compound; theory; shortest distance between two magnesium atoms [Å]; d_min(Mg-O) [Å]; shortest distance between two oxygen atoms [Å]
Σ59 (7-13)[11-2] symmetric tilt grain boundary in rock-salt MgO; r²SCAN; 2.69; 1.80; 2.75